DFT results

When Rb2PdCl2FBr in Amm2 is calculated with DFT (PBEsol) (remark: doubtful: the cell and its end members may not have kept one structure), the Rb2PdF3Br–Rb2PdCl3Br mixing energy (Amm2 endmembers as reference) is 8.472 meV/atom.